First-principles data

orthorhombic Ti3S (space group Cmcm) by GGA-PBEsol => cell volume per atom 14.6 Å³/atom
ZrAgAl (space group P63/mmc), Hg substituting for Al, 1 in 12 by GGA-PBEsol => average DOS within approximately ±0.4 eV of the Fermi level 0.700 states/eV per atom
cubic CmPt2 (space group Fd-3m), neutral platinum-site vacancy (VPt), 24-atom cell, Cm-rich by r²SCAN => formation energy E_f 0.97 eV
high-temperature hexagonal BaAl2O4, arsenic at the oxygen position (AsO) (5-fold site), 1 in 24 by r2SCAN+D3(BJ)-ATM => net μ_spin per cell 1 μ_B, largest local magnetic moment (spin contribution) 0.386 μ_B
tetragonal Ca2MgCu4(1 0 1) (space group I4/mcm), 6.0 Å film by r²SCAN => specific surface energy 0.93 J m⁻²
monoclinic LaAs2(0 1 0) (space group P21/c), 6.8 Å film by r²SCAN => specific surface energy 0.68 J m⁻²
In5N4P (space group R3m) by GGA-PBEsol (remark: without LO-TO splitting) => maximum zone-center phonon frequency (no LO-TO splitting) 553 1/cm
tetragonal Ti2CrRh (space group P4/mmm) by vdW-DF3-opt2 => average DOS within approximately ±0.2 eV of the Fermi level 0.801 states/eV per atom, avg. Fermi velocity v_F 3.155 10⁵ m/s
YI3, lanthanum at the yttrium position (LaY) in a sheet, 1 in 8 by vdW-DF-cx => ionization energy 6.59 eV
CoAl (space group P3m1), (11-20) surface, 4.0 Å film by PBEsol+DMFT => maximum long-time d-shell magnetic moment in the paramagnetic phase 1.160 μ_B, maximum equal-time d-shell moment 1.691 μ_B, mass enhancement factor 3.142
cubic Hf3Pb (space group Pm-3m) by optB88-vdW => average DOS within approximately ±0.4 eV of the Fermi level 1.020 states/eV per atom, Voigt–Reuss–Hill shear modulus 41.76 GPa, Young's modulus (Voigt–Reuss–Hill average) 110.3 GPa, elastic stiffness c11 130.4 GPa, elastic stiffness c12 88.63 GPa, elastic stiffness c44 66.19 GPa
Cs2RbNa15As6 (space group P31m) by PET-OMAD-S+D3(BJ) (machine-learned potential) => transverse acoustic velocity v_T in polycrystalline form 1.968 km/s, Θ_D (elastic) 217.1 K
rhombohedral TaNbW2C3 (space group R3m), nitrogen at the carbon position (NC) (site 3 of 3), 1 in 12 by SOGGA => average DOS within approximately ±0.4 eV of the Fermi level 0.456 states/eV per atom
monoclinic Sr4BiBr5 (space group C2/m), neutral bromine-site vacancy (VBr) (site 2 of 3), 30-atom cell by GGA-PBEsol (remark: doubtful) => computed widest band gap in the vicinity of the Fermi level 0.307 eV
tetragonal CdO (space group I4/mcm), nitrogen at the oxygen position (NO), 1 in 16 by MACE-MPA-0 (machine-learned potential) => substitution energy 4.34 eV
tetragonal AlB2As3 (space group I-4m2), cadmium at the aluminum position (CdAl), 1 in 9 by MACE-MPA-0+D3(BJ) (machine-learned potential) => substitution energy 0.86 eV
HfAg4Au4 (space group Cm) by r²SCAN => average nearest-neighbor distance around Au (CN = 12) 2.939 angstrom, average nearest-neighbor distance around Ag (CN = 12) 2.941 angstrom
monoclinic Sr2ZnPBi(0 1 0) (space group P21/m), 8.9 Å film by r²SCAN => specific surface energy 0.78 J m⁻²
CdHg4SeTe4 (space group Imm2) by HISS => computed min. direct gap 0.424 eV
monoclinic ScAlNb2O8 (space group Cm), sulfur at the oxygen position (SO) (site 5 of 8), 1 in 32 by HSE => lattice parameter a 12.43 angstrom, length of lattice vector b 3.823 angstrom, unit cell dimension c 6.801 angstrom, doped-site bond distance d_avg, averaged over the 2 nearest neighbours 2.283 angstrom, change in average atomic volume 1.762 %
tetragonal SrNi4In2 (space group I4/mcm), aluminum at the indium position (AlIn), 1 in 8 by HSE (remark: doubtful: it includes the strain energy of another functional's geometry) => substitution energy -0.97 eV
D023 ZrAl3(1 0 0) (space group I4/mmm), 4.0 Å film by PET-OMat-S (machine-learned potential) => specific surface energy 1.57 J m⁻²
Pt5Cu7 (space group P3m1), Ga substituting for Pt (site 2 of 5), 6.67% Ga by GGA-PBEsol => average DOS within approximately ±0.4 eV of the Fermi level 0.497 states/eV per atom
monoclinic SrPdF5 (space group C2/c) by PBEsol+DMFT => maximum long-time d-shell magnetic moment in the paramagnetic phase 0.880 μ_B, maximum equal-time d-shell moment 1.155 μ_B